Computed values

1. β-Si3N4(0001) with 6.0 NH2 and 6.0 NH per nm², reaction N-H* + SiH3(NiPr2) → N-SiH2(NiPr2)* + H2 (first ligand exchange), 1.50 nm² cell: r2SCAN+rVV10 newly formed Si–N bond distance in the final state 1.70 Å